Simulation summary

Formula  Space group  Case  Method  Surface energy [J/m^2]
(107)-oriented Cs₃AgMgSe₂I₂ surface  I-4m2  -  r2SCAN  0.2
(111)-oriented Zr₃Ni₂AlN surface  Fd-3m  no spin  r2SCAN  2.0
(210)-oriented A15 Mo₃Ge surface  Pm-3n  -  PBEsol  2.8
W3MoRe2C6  P-6  (11-20) surface  r2SCAN  3.6